Simulation summary

1. Co$_2$CuAuIn$_3$Al$_3$ (Pm): LAK (remark: doubtful: it includes the strain energy of another functional's geometry) energy of mixing ΔE$_{mix}$ (reference states: Co$_2$Au$_2$In$_3$Al$_3$ and Co$_2$Cu$_2$In$_3$Al$_3$, both in space group Pm) 21.78 meV/atom